Calculated properties

Formula & Space group & Method & Volume [Å³/atom] \\
\hline
hexagonal LaAuSn & P6$_3$/mmc, no. 194 & DFT (r2SCAN) & 27 \\
cubic CsPaO$_3$ & Pm-3m, no. 221 & DFT (r2SCAN) & 17 \\
tetragonal Pt$_9$AgGa$_2$ & P4/mmm, no. 123 & DFT (r2SCAN) & 15 \\
rhombohedral CsBiIn$_2$Cl$_6$ & R3, no. 146 & r²SCAN+rVV10 & 34 \\
Y6C3Cl5 & C2/m & DFT (r2SCAN) & 21 \\
orthorhombic CaSO$_3$ & Ama2, no. 40 & DFT (r2SCAN) & 14 \\
Cu6Au5Si & Immm & DFT (r2SCAN) & 14 \\
triclinic C$_{12}$H$_{20}$MgN$_2$ & P-1, no. 2 & r²SCAN+rVV10 & 9 \\
ScTiPt2 & Pmma & DFT (r2SCAN) & 17 \\
monoclinic Y$_6$N$_5$F & C2/m, no. 12 & DFT (r2SCAN) & 15 \\
orthorhombic CaGaAs & Pnma, no. 62 & DFT (r2SCAN) & 23 \\
Sr2ZnBi2 & Pbcm & r²SCAN+rVV10 & 33 \\